First-principles data

At the MACE-MPA-0 (machine-learned potential) level, Ti2Ru2CoCuAl2 [P-4m2, #115] (ordered, space group P-4m2, 33% unlike pairs) shows an energy relative to the P-4m2 ordering with 100% unlike pairs of -20.62 meV/atom.